Simulation summary

DFT (r2SCAN) run on Rb2PdSe2 [Immm], Ba_Rb, sublattice concentration 1/16 finished: unit-cell parameter a = 3.827 Å, unit-cell parameter b = 7.637 Å, lattice parameter c = 10.08 Å, average distance from the dopant site to its 17 nearest neighbors = 3.868 Å, volume change per atom = -0.516 %
PBEsol+DMFT run on NiZnGeO4 [Cmcm], S_O (2-fold site), sublattice concentration 1/16 (remark: not the ground state) finished: maximum long-time d-shell magnetic moment in the paramagnetic phase = 1.890 Bohr magnetons, maximum equal-time d-shell moment = 1.919 Bohr magnetons
DFT (r2SCAN) run on Ta5B2P [Fmmm], Sn_Ta (4-fold site), sublattice concentration 1/20 finished: energy of substitution = 4.52 eV
hybrid DFT (HSE06) run on CaY4Pt5 [P4/mmm], (101) surface, 6.8 Å film finished: calculated energy gap = 0.00 eV
DFT (r2SCAN) run on SrPtSbAs [Amm2] finished: mean separation ⟨d⟩ between antimony and its 3 closest neighbors = 2.683 Å
DFT-PBEsol run on (11-20)-oriented CaZnPH surface [R-3m], 4.0 Å slab finished: electron affinity χ = 2.65 eV
DFT-PBEsol run on LaSe2 [Immm], (100) surface, 8.6 Å film finished: electron affinity χ = 4.24 eV
HSEsol run on Ni3Pt5Pd6Al2 [C2] (remark: doubtful) finished: mean density of states in a window of roughly ±0.4 eV centred on EF = 0.361 states/eV per atom
PET-OMAD-S (machine-learned potential) run on (111)-oriented antifluorite Mg2C surface, 9.4 Å slab finished: specific surface energy = 0.93 J/m²
r²SCAN+SOC run on (100)-oriented LaPdGeN surface [P4/nmm], 7.9 Å slab finished: mean density of states in a window of roughly ±0.2 eV centred on EF = 0.477 states/eV per atom
DFT-PBEsol run on Y6RuGa2 [P31m], neutral Ru-on-Y antisite (12-fold site), 27-atom cell, from the pure elements finished: E_form = 0.75 eV
DFT (r2SCAN) run on (001)-oriented VSnS4 surface [P2_1/c], 9.3 Å slab finished: maximum local spin moment = 2.343 Bohr magnetons
v2-sregTM run on (100)-oriented CaMnFeSi2 surface [I-4m2], 7.7 Å slab finished: net spin moment = 0.87 Bohr magnetons per atom
hybrid DFT (HSE06) run on AuSn2Sb [R-3m], Sb_Au⁰, periodic cell with 28 atoms finished: mean density of states in a window of roughly ±0.4 eV centred on EF = 0.385 states/eV per atom
PBEsol+DMFT run on (001)-oriented CrPd5Au6 surface [Immm], 11.9 Å slab (remark: not the ground state) finished: maximum long-time d-shell magnetic moment in the paramagnetic phase = 4.459 Bohr magnetons, maximum equal-time d-shell moment = 4.525 Bohr magnetons
DFT (LDA) run on In12GaSn3 [P4/mmm], V_In⁰ (site 3 of 5), relative to the pure elements, supercell of 32 atoms (remark: doubtful: it includes the strain energy of another functional's geometry) finished: E_form = 0.42 eV